BLYP predicts that the neutral Zn vacancy (site 4 of 6) in SSe$_{2}$Zn$_{3}$ [P3m1, trigonal] (36-atom cell) (remark: doubtful) has a total spin magnetic moment of the cell of 0.000 μB.

PBEsol gives Gd substituting for Ba in BaCu3O4 [Cmmm] (1 in 4) (remark: doubtful) a total spin magnetic moment of the cell of 5.008 μB.

LDA predicts that a Lu-for-Sr substitution in F$_{4}$SrZn [C2/c, monoclinic] (1 in 4) (remark: doubtful) has a total spin magnetic moment of the cell of 0.000 μB and a maximum site-projected spin moment of 0.000 μB.

r²SCAN predicts that a Ga-for-Cd substitution (site 2 of 3) in Cd$_{3}$MgTe$_{4}$ [Cm, monoclinic] (1 in 12) (remark: doubtful: the moment doesn't fit the electron count, so bands are partly filled on this k-mesh) has a total spin magnetic moment of the cell of 0.629 μB and a maximum site-projected spin moment of 0.154 μB.

mBEEF predicts that the neutral H vacancy in Cs$_{2}$H$_{2}$Pd [Pnnm, orthorhombic] (30-atom cell) has a total spin magnetic moment of the cell of 1.001 μB.

N12 gives a neutral native La interstitial in LaNa$_{2}$Se$_{4}$Y [P2/m, monoclinic] (32-atom cell) (remark: doubtful: the moment doesn't fit the electron count, so bands are partly filled on this k-mesh) a total spin magnetic moment of the cell of 0.649 μB and a maximum site-projected spin moment of 0.083 μB.

LDA (VWN) predicts that a Pb-for-Na substitution (site 1 of 2) in Cl$_{6}$KNa$_{2}$Sb [R3, rhombohedral] (1 in 8) (remark: doubtful: the moment doesn't fit the electron count, so bands are partly filled on this k-mesh) has a total spin magnetic moment of the cell of 0.820 μB and a maximum site-projected spin moment of 0.102 μB.

PBEsol predicts that the neutral Cl vacancy in a sheet of BrClZr (36-atom cell) has a total spin magnetic moment of the cell of 1 μB and a maximum site-projected spin moment of 0.190 μB.

LDA gives S substituting for Cl in NbCl2BrI [Immm] (1 in 12) a total spin magnetic moment of the cell of 1 μB and a maximum site-projected spin moment of 0.479 μB.

PBEsol gives the neutral O vacancy (site 3 of 3) in FFeO$_{3}$Te [P2$_{1}$/c, monoclinic] (48-atom cell) (remark: not the ground state) a total spin magnetic moment of the cell of 38 μB and a maximum site-projected spin moment of 3.850 μB.

rev-vdW-DF2 gives an As-for-Se substitution (site 2 of 5) in S$_{3}$Se$_{5}$Sn$_{4}$ [P3m1, trigonal] (1 in 15) (remark: doubtful: the moment doesn't fit the electron count, so bands are partly filled on this k-mesh) a total spin magnetic moment of the cell of 0.750 μB and a maximum site-projected spin moment of 0.112 μB.

r²SCAN gives a Hg-for-Al substitution (site 2 of 2) in Al$_{2}$CaO$_{4}$ [P2$_{1}$/m, monoclinic] (1 in 16) a total spin magnetic moment of the cell of 1 μB and a maximum site-projected spin moment of 0.259 μB.

Hartree-Fock predicts that a Si-for-P substitution in CaO$_{8}$P$_{2}$Ti [C2/m, monoclinic] (1 in 6) has a total spin magnetic moment of the cell of 1 μB and a maximum site-projected spin moment of 0.810 μB.

LDA gives neutral interstitial H in BaO$_{5}$SiZr [C2/c, monoclinic] (32-atom cell) a total spin magnetic moment of the cell of 1 μB.

HISS predicts that a Cl-for-Te substitution (3-fold site) in a sheet of As$_{2}$Te$_{3}$ (8.33% Cl) (remark: doubtful) has a total spin magnetic moment of the cell of 0.500 μB and a maximum site-projected spin moment of 0.102 μB.

r²SCAN gives a neutral Cu_{i} center in NaCs2AsBr6 [Fm-3m, No. 225] (cell size N_atoms = 30) a total spin magnetic moment of the cell of 1 μB and a maximum site-projected spin moment of 0.264 μB.